Simulation summary

Formula  Symmetry  Method  Remark  ΔE_mix vs. Pmm2 Sr4Sn3Si and Pmm2 Sr4Sn3Ge [meV atom⁻¹]
orthorhombic Sn6Sr8SiGe  Fmm2  BEEF-vdW  doubtful: it includes the strain energy of another functional's geometry  -0.080